GeGa2Se2Te2 (R-3m) | MACE-MPA-0 (machine-learned potential) (remark: doubtful: it includes the strain energy of another functional's geometry) | formation energy -0.1 eV per atom
ordered Hf0.5Zr0.5O2 (Cmmm), uniaxial strain ε = +3% along [001] | GGA-PBE | maximum distance from Zr to its first-shell neighbors 2.135 angstrom | average lateral strain -0.972 %
ordered SnGe0.5Si1.5N4 (Pm), uniaxial strain ε = -2.4% along [001] | r²SCAN | V/N 12 Å³ per atom
SrPbTi2O6 (P4/mmm), on the lattice of SrPbSn2O6 | r²SCAN (remark: doubtful) | harmonic mean of the directional hole effective masses 1.569 m_e
Zn3SSeTe (P3m1) | GLLB-SC | harmonic mean of the directional hole effective masses 0.262 m_e
ordered Ta0.75Nb0.25C (Cmmm), -3% [010] uniaxial strain, lateral dimensions fixed | rev-vdW-DF2 | average DOS within approximately ±0.2 eV of the Fermi level 0.316 states/eV per atom | energy relative to the unstrained structure 26.33 meV atom⁻¹ | uniaxial tensile stress (negative in compression) -27.13 GPa
LaLuO3 (P3m1), +1.2% biaxial strain in the (0001) plane | GGA-PBE | energy relative to the unstrained structure 3.205 meV atom⁻¹ | mean in-plane stress σ∥ (positive = tensile) 3.002 GPa
AlB5N6 (P-6m2) | PBE+D3(BJ) | V/N 10 Å³ per atom